[hybrid DFT (HSE06)] ZnIn₂ZrN₄ in I4̄, no. 82: formation enthalpy = -0.40 eV atom⁻¹
[hybrid DFT (HSE06)] Y₅LiS₈ in I4̄, no. 82: formation enthalpy = -2.21 eV atom⁻¹